## Si at the fcc Ir Σ5 (310)[001] symmetric tilt GB, solute replacing Ir at 1.8 Å from the GB plane, coverage of 1 atom per 0.94 nm²
r²SCAN results
remark: this method missed its lab check
segregation energy from a substitutional site in bulk Ir (negative if bound): -0.89 eV